DFT (r2SCAN) predicts that Gd3CuSiS7 (space group No. 173) has a mean electron effective mass of 1.20 m_e.
DFT (r2SCAN) gives the Ca-Mg-Pd compound Ca2Mg3Pd2 (space group No. 12) an interband ε2 (0.5 eV) of 67, an interband ε2 (0.75 eV) of 53, an interband ε2 (1 eV) of 33, an interband ε2 (1.25 eV) of 20, an interband ε2 (1.5 eV) of 13 and an interband ε2 (2 eV) of 5.7.
DFT (r2SCAN) gives the thallium chromium sulfide TlCr3S5 (space group No. 12) a hole mass (at 15° from c) of 0.76 m_e, a hole mass (at 15° from the normal to the bc plane) of 1.4 m_e and a hole mass (along b) of 2.7 m_e.
DFT (r2SCAN) gives the scandium silicide ScSi (space group No. 63) a permittivity at 633 nm (ε1) of 6.0 and a permittivity at 633 nm (ε2) of 13.
r2SCAN+rVV10 gives the silver uranium iodide AgUI6 (space group No. 162) an electron mass (in the ab plane) of 4.0 m_e and an electron mass (along c) of 3.0 m_e.
r2SCAN+rVV10 predicts that K3Pm2AcSe6 (space group C2/m) has an electron density of states mass of 1.2 m_e, an effective density of conduction states at 300 K of 3.2e+19 per cm³, a distance to the next conduction band of 0.33 eV, a hole mass of 0.91 m_e, a hole density of states mass of 1.6 m_e and an effective density of valence states at 300 K of 5e+19 per cm³.
DFT (r2SCAN) predicts that the iron aluminum silicide FeAl6Si2 (space group No. 189) has a mean Bader basin volume (Fe) of 29.0 Å³, a mean Bader basin volume (Al) of 8.6 Å³ and a mean Bader basin volume (Si) of 28.0 Å³.
DFT (r2SCAN) predicts that Sc4GeSbSe2 (space group P2/m) has an interband ε2 (0.5 eV) of 1.8, an interband ε2 (0.75 eV) of 3.4, an interband ε2 (1 eV) of 7.2, an interband ε2 (1.25 eV) of 9.7, an interband ε2 (1.5 eV) of 12 and an interband ε2 (2 eV) of 13.
DFT (r2SCAN) gives the praseodymium plutonium nitride Pr2PuN4 (space group No. 55) a nearest neighbours (Pu–N) of 1.97 Å and a nearest neighbours (Pr–N) of 2.46 Å.
r2SCAN+rVV10 predicts that La3IrNSe (space group No. 11) has a permittivity at 633 nm (ε1) of 9.3 and a permittivity at 633 nm (ε2) of 5.3.
r2SCAN+rVV10 predicts that C30H25BBr3N6Tl (space group R3) has a field gradient Vzz (Br) of 77.4 ×10²¹ V/m², a field gradient's asymmetry (Br) of 0.06, a quadrupole coupling size (Br) of 578 MHz and a highest NQR line (Br) of 289 MHz.
r2SCAN+rVV10 predicts that the cesium silver gold iodide Cs6AgAu2I3 (space group No. 12) has an electrons per atom (filled shells, Cs 5p) of 6.0, a band centre from the valence band top (filled shells, Cs 5p) of -8.55 eV, an electrons per atom (filled shells, Ag 4d) of 10, a band centre from the valence band top (filled shells, Ag 4d) of -2.73 eV, an electrons per atom (filled shells, Au 5d) of 10 and a band centre from the valence band top (filled shells, Au 5d) of -2.26 eV.
DFT (r2SCAN) gives the scandium niobium germanide Sc2Nb3Ge3 (space group No. 38) (remark: metallic, and in good metals electrons carry most of the heat) a bulk over shear modulus of 1.73, a longitudinal sound speed of 6.05 km/s, a transverse sound speed of 3.46 km/s, a mean sound speed of 3.84 km/s, a Debye temperature of 437 K and a minimum lattice thermal conductivity of 1.1 W/(m K).
r2SCAN+rVV10 predicts that Ba5Sb2OS (space group No. 123) has an elastic constant (C11) of 75.0 GPa, an elastic constant (C12) of 20.1 GPa, an elastic constant (C13) of 21.5 GPa, an elastic constant (C33) of 76.6 GPa, an elastic constant (C44) of 19.2 GPa and an elastic constant (C66) of 23.3 GPa.
DFT (r2SCAN) gives the Ca-Nb-Rh compound CaNbRh2 (space group No. 123) a states at the Fermi level per eV per atom of its element (Ca 3d) of 0.41, a states at the Fermi level per eV per atom of its element (Nb 4d) of 1.20 and a states at the Fermi level per eV per atom of its element (Rh 4d) of 0.57.
DFT (r2SCAN) predicts that the barium iridium vanadium oxide BaIrV2O8 (space group No. 147) has a quadrupole coupling size (V) of 1.67 MHz and a highest NQR line (V) of 0.358 MHz.